First-principles data

## ScMgPd₁₄ (P4/mmm)
r2SCAN results
absorption cross section per particle volume (C_abs/V) for a small sphere immersed in water, 400 to 700 nm: 16 μm²/μm³
absorption cross section per particle volume (C_abs/V) for a small sphere immersed in water, 700 to 1350 nm: 3.8 μm²/μm³